Task: estimate the r2SCAN meta-GGA result for tetragonal ScTaCoRu intermetallic (space group P4mm).
Answer: interband imaginary permittivity ε″ at 0.5 eV 23, interband imaginary permittivity ε″ at 0.75 eV 12, interband imaginary permittivity ε″ at 1 eV 13, interband imaginary permittivity ε″ at 1.25 eV 17, interband imaginary permittivity ε″ at 1.5 eV 19 and interband imaginary permittivity ε″ at 2 eV 19

Task: estimate the r2SCAN+rVV10 result for trigonal GdSiI (space group P-3m1).
Answer: interband imaginary permittivity ε″ at 3 eV 5.9 and interband imaginary permittivity ε″ at 5 eV 5.9

Q: What does r2SCAN meta-GGA give for monoclinic Y3Ag4Zn2 intermetallic (space group C2/m)?
A: The interband imaginary permittivity ε″ at 3 eV is 6.2 and the interband imaginary permittivity ε″ at 5 eV is 5.6.

Q: What does r2SCAN meta-GGA give for tetragonal CrNi2Pt intermetallic (space group I-4m2)?
A: The interband imaginary permittivity ε″ at 3 eV is 18 and the interband imaginary permittivity ε″ at 5 eV is 5.9.

Q: What does r2SCAN meta-GGA give for cubic ordered Hf0.5Ti0.5Zn (space group Fm-3m)?
A: The interband imaginary permittivity ε″ at 3 eV is 15 and the interband imaginary permittivity ε″ at 5 eV is 8.2.

Q: What does r2SCAN meta-GGA give for rhombohedral Mg2AgZn3 intermetallic (space group R-3m)?
A: The interband imaginary permittivity ε″ at 0.5 eV is 36, the interband imaginary permittivity ε″ at 0.75 eV is 55, the interband imaginary permittivity ε″ at 1 eV is 56, the interband imaginary permittivity ε″ at 1.25 eV is 54, the interband imaginary permittivity ε″ at 1.5 eV is 43 and the interband imaginary permittivity ε″ at 2 eV is 28.

Q: What does r2SCAN meta-GGA give for YSnGe (space group Cmcm)?
A: The interband imaginary permittivity ε″ at 3 eV is 17 and the interband imaginary permittivity ε″ at 5 eV is 9.1.

Task: estimate the r2SCAN meta-GGA result for tetragonal ScCo2Ga intermetallic (space group P4/mmm).
Answer: interband imaginary permittivity ε″ at 3 eV 16 and interband imaginary permittivity ε″ at 5 eV 9.8

Task: estimate the r2SCAN meta-GGA result for tetragonal Mg3Ag7In2 intermetallic (space group I4/mmm).
Answer: interband imaginary permittivity ε″ at 0.5 eV 62, interband imaginary permittivity ε″ at 0.75 eV 22, interband imaginary permittivity ε″ at 1 eV 13, interband imaginary permittivity ε″ at 1.25 eV 6.0, interband imaginary permittivity ε″ at 1.5 eV 4.6 and interband imaginary permittivity ε″ at 2 eV 17

Task: estimate the r2SCAN meta-GGA result for cubic ScMgNiZn intermetallic (space group F-43m).
Answer: interband imaginary permittivity ε″ at 0.5 eV 103, interband imaginary permittivity ε″ at 0.75 eV 50, interband imaginary permittivity ε″ at 1 eV 19, interband imaginary permittivity ε″ at 1.25 eV 10, interband imaginary permittivity ε″ at 1.5 eV 8.8 and interband imaginary permittivity ε″ at 2 eV 9.6

Q: What does r2SCAN meta-GGA give for tetragonal Y4Ru3Ga intermetallic (space group P4/mmm)?
A: The interband imaginary permittivity ε″ at 3 eV is 12 and the interband imaginary permittivity ε″ at 5 eV is 10.

Q: What does r2SCAN meta-GGA give for orthorhombic gold antimonide Au5Sb (space group Cmmm)?
A: The interband imaginary permittivity ε″ at 0.5 eV is 75, the interband imaginary permittivity ε″ at 0.75 eV is 56, the interband imaginary permittivity ε″ at 1 eV is 50, the interband imaginary permittivity ε″ at 1.25 eV is 39, the interband imaginary permittivity ε″ at 1.5 eV is 32 and the interband imaginary permittivity ε″ at 2 eV is 21.

Q: What does r2SCAN meta-GGA give for tetragonal TaCrPt2 intermetallic (space group P4/mmm)?
A: The interband imaginary permittivity ε″ at 0.5 eV is 29, the interband imaginary permittivity ε″ at 0.75 eV is 30, the interband imaginary permittivity ε″ at 1 eV is 35, the interband imaginary permittivity ε″ at 1.25 eV is 34, the interband imaginary permittivity ε″ at 1.5 eV is 24 and the interband imaginary permittivity ε″ at 2 eV is 28.

Q: What does r2SCAN meta-GGA give for orthorhombic TiIr2Al8 intermetallic (space group Immm)?
A: The interband imaginary permittivity ε″ at 3 eV is 18 and the interband imaginary permittivity ε″ at 5 eV is 13.

Q: What does r2SCAN meta-GGA give for hexagonal Zr4SiC2Sb (space group P-6m2)?
A: The interband imaginary permittivity ε″ at 0.5 eV is 59, the interband imaginary permittivity ε″ at 0.75 eV is 34, the interband imaginary permittivity ε″ at 1 eV is 26, the interband imaginary permittivity ε″ at 1.25 eV is 23, the interband imaginary permittivity ε″ at 1.5 eV is 22 and the interband imaginary permittivity ε″ at 2 eV is 16.

Q: What does r2SCAN+rVV10 give for Sr6As3O2 (space group I4/mmm)?
A: The interband imaginary permittivity ε″ at 3 eV is 1.9 and the interband imaginary permittivity ε″ at 5 eV is 6.8.

Task: estimate the r2SCAN meta-GGA result for BaY2Ag3 (space group P4/mmm).
Answer: interband imaginary permittivity ε″ at 3 eV 8.6 and interband imaginary permittivity ε″ at 5 eV 4.1

Task: estimate the r2SCAN meta-GGA result for Pt3Ge (space group Cmcm).
Answer: interband imaginary permittivity ε″ at 0.5 eV 76, interband imaginary permittivity ε″ at 0.75 eV 64, interband imaginary permittivity ε″ at 1 eV 61, interband imaginary permittivity ε″ at 1.25 eV 39, interband imaginary permittivity ε″ at 1.5 eV 28 and interband imaginary permittivity ε″ at 2 eV 21

Q: What does r2SCAN meta-GGA give for Sc5RuGa2 (space group Pbam)?
A: The interband imaginary permittivity ε″ at 0.5 eV is 48, the interband imaginary permittivity ε″ at 0.75 eV is 46, the interband imaginary permittivity ε″ at 1 eV is 36, the interband imaginary permittivity ε″ at 1.25 eV is 35, the interband imaginary permittivity ε″ at 1.5 eV is 29 and the interband imaginary permittivity ε″ at 2 eV is 18.

Q: What does r2SCAN meta-GGA give for Ba3Mg2 (space group P-3m1)?
A: The interband imaginary permittivity ε″ at 0.5 eV is 38, the interband imaginary permittivity ε″ at 0.75 eV is 28, the interband imaginary permittivity ε″ at 1 eV is 19, the interband imaginary permittivity ε″ at 1.25 eV is 15, the interband imaginary permittivity ε″ at 1.5 eV is 13 and the interband imaginary permittivity ε″ at 2 eV is 9.1.

Q: What does r2SCAN meta-GGA give for TiVGeC (space group P63mc)?
A: The interband imaginary permittivity ε″ at 3 eV is 15 and the interband imaginary permittivity ε″ at 5 eV is 15.

Q: What does r2SCAN meta-GGA give for monoclinic titanium tungsten carbide TiWC (space group P2_1/c)?
A: The interband imaginary permittivity ε″ at 3 eV is 19 and the interband imaginary permittivity ε″ at 5 eV is 14.

Task: estimate the r2SCAN meta-GGA result for tetragonal Pt5Cu4Ga intermetallic (space group P4/mmm).
Answer: interband imaginary permittivity ε″ at 0.5 eV 58, interband imaginary permittivity ε″ at 0.75 eV 39, interband imaginary permittivity ε″ at 1 eV 30, interband imaginary permittivity ε″ at 1.25 eV 22, interband imaginary permittivity ε″ at 1.5 eV 20 and interband imaginary permittivity ε″ at 2 eV 16

Q: What does r2SCAN+rVV10 give for trigonal indium zirconium sulfide InZrS2 (space group P3m1)?
A: The interband imaginary permittivity ε″ at 3 eV is 7.8 and the interband imaginary permittivity ε″ at 5 eV is 7.1.